compound	case	method	remark	lowest unoccupied level of the slab (after the step, with any gaseous product gone, relative to vacuum) [eV]
amorphous SiO2 with 4.1 F per nm²	etch step (*O)SiF3 + ClF3(g) → *OClF2 + SiF4(g) (ClF3 breaking the last Si-O back bond; once the site has reacted with 2 HF), at the Si that starts bonded to F at 1.56, F at 1.57, F at 1.57 and O at 1.60 Å, whose 1.60 Å bond breaks, 1.45 nm² cell	HSE06-D3(BJ)//r2SCAN+rVV10	one edge is a state of the slab's back; one patch of a glass that a learned potential made; one site of one small amorphous model; the surface is metastable, as it has a lower form	-4.30